Calculated properties

Task: estimate the HSE06 ΔSCF on r2SCAN+rVV10 geometries result for a surface Al atom (bonded to 3 N, and to C of the adsorbate; 1.7 Å below the adsorbate-free surface's top heavy atom) beside intact adsorbed AlMe2Cl on F-covered AlN(0001) (3 F per 4 topmost Al) (coverage 1.00 × 10¹⁴ cm⁻²) (remark: its lab check passed, but had no case like this; the slab has an unscreened polarization field; the slab's own field lowers the top's lines by roughly 0.55 eV against the substrate's; at best metastable, as a reacted form is lower; a bond of the surface opens).
Answer: Al 2p3/2 binding energy shift relative to the substrate peak 0.03 eV

Q: What does r2SCAN ΔSCF on r2SCAN+rVV10 geometries give for a surface Al atom (bonded to 3 O, and to O of the adsorbate; 0.6 Å below the adsorbate-free surface's top heavy atom) beside reacted EtOH (split into C2H5O (on Al) and H (on O)) on bare a-Al$_2$O$_3$ (coverage 0.90 × 10¹⁴ cm⁻²) (remark: one small patch, and a learned potential made the glass; other products may be lower)?
A: The Al 2p3/2 binding energy shift relative to the substrate peak is -0.05 eV, the ΔBE_initial(Al 2p3/2) vs. substrate peak is -0.34 eV and the final-state relaxation term in BE(Al 2p3/2) − BE(substrate Al 2p3/2) is 0.29 eV.

Q: What does PBEsol ΔSCF on r2SCAN+rVV10 geometries give for an Al atom (in CH3Al; bonded to C, and to 3 F of the surface) of reacted AlHMe2 (split into CH3Al (on F) and CH4 (with no bond to the surface)) on monoclinic HfO$_2$($\bar{1}$11) fluorinated to 18.3 F atoms/nm² (coverage 0.76 × 10¹⁴ cm⁻²) (remark: not checked against measurements; the surface is metastable, as it has a lower form; other products may be lower)?
A: The core-level Al 2p3/2 binding-energy shift (relative to Al bonded to H and 2 C in gaseous AlHMe2) is 2.40 eV.